Simulation summary

HSE06 ΔSCF on r²SCAN+rVV10 geometries gives a C atom (in a molecule with no bond to the surface; bonded to 3 H and N; one of 8 alike) of intact adsorbed Sn(NMe2)4 on amorphous SiO₂ surface with Si-CH₃ species at an areal density of 4.1 nm⁻² (coverage 0.69 × 10¹⁴ cm⁻²) (remark: its lab check passed, but had no case like this; one small patch, and a learned potential made the glass) a C 1s core-level binding energy (CLBE, from the surface's pre-adsorption vacuum level, aligned to one measured peak) of 290.42 eV.
ωB97M-V/SMD//B3LYP-D4 predicts that Ga-As bond breaking by OH⁻(aq) in GaAs modeled as a Ga(OH)₂(H₂O)-AsH₂ cluster (microsolvated by 4 additional H2O, c(etchant) = 1 mol/L, bond hydrolysis) (remark: this method missed its lab check; includes the metal's uptake of water; the metal may hold too few waters) has a ΔG of the reactant complex vs. separated reactants (25 °C) of -50.4 kJ/mol, a Gibbs energy of the intermediate relative to the separated reactants (with the bond broken and no new group other than water on the metal, 25 °C) of 21.0 kJ/mol, a free energy of the hydrogen-transfer transition state TS2 with respect to the isolated reactants at 25 °C of 25.5 kJ/mol and a ΔG of the product complex vs. separated reactants (25 °C) of -47.3 kJ/mol.
HSE06 hybrid DFT predicts that a defect pair of a missing Ga atom and In-site W in monoclinic InGaZnO₄ (P2/m) (Ga and Zn ordered in rows, charge +1, spin 1/2, on the In site with 6 O at a mean 2.19 Å, about C1 symmetry, nucleus: O with 2 Ga at 1.88 to 1.91 Å and 1 Zn at 2.00 Å, 2.59 Å from the atom with the most spin) (remark: not fully relaxed) has a l = 1 component of the spin population in the atom's PAW sphere of 0.032 electrons.
r2SCAN meta-GGA gives migration of the Al interstitial in hexagonal VN (P6̄m2) a net atomic charge of Al from Bader analysis, lowest-energy state of 1.84 e, a μ(Al) in the lowest-energy state of 0.0 Bohr magnetons, a ground-state relaxation volume of 15.6 Å3, a shortest Al–N interatomic distance in the most stable configuration of 1.73 angstrom and a shortest Al–V interatomic distance in the most stable configuration of 2.22 angstrom.